Simulation summary

RuCl₂(CO)₂* → RuCl(CO)₂* + Cl* on Ru(0001)
functional: r2SCAN+rVV10//rev-vdW-DF2
remark: the same calculation in rev-vdW-DF2 missed its lab check
barrier height from the adsorbed reactant to the transition state: 0.09 eV

reaction Mo((CH3)3CN)2(N(CH3)2)2* → Mo((CH3)3CN)(N(CH3)2)2* + (CH3)3CN* on Mo(110) precovered with 9.1 H per nm², slab area 1.75 × 10⁻¹⁴ cm² per cell
functional: r2SCAN+rVV10//rev-vdW-DF2
remark: the same calculation in rev-vdW-DF2 missed its lab check on clean surfaces' barriers
barrier height from the adsorbed reactant to the transition state: 0.60 eV
transition-state energy relative to the gas-phase reactant: -4.20 eV
ΔE_a,app (covered − clean), with gas-phase reference states: 0.61 eV